| Formula | Space group | Theory | Result |
|---|---|---|---|
| V3WRu2 | #65 | DFT-r2SCAN | bulk modulus 269 GPa |
| Li2AgSn | #216 | DFT-r2SCAN | unscreened plasma energy of free electrons 6.59 eV; lowest plasmon 2.24 eV; width of clear window above plasmon 0.43 eV; plasmonic quality −ε1/ε2 at 633 nm 3.3; sunlight absorbed by an opaque piece 30 %; daylight through a 10 nm film 88 % |
| Ti6IrBi | Pm-3 | DFT-r2SCAN | states at Fermi level with spin-orbit coupling 1.06 per eV per atom |
| Ti2Cr2AlC3 | #194 | DFT-r2SCAN | log moment slope with log volume 1.81; hydrostatic bulk modulus 182 GPa |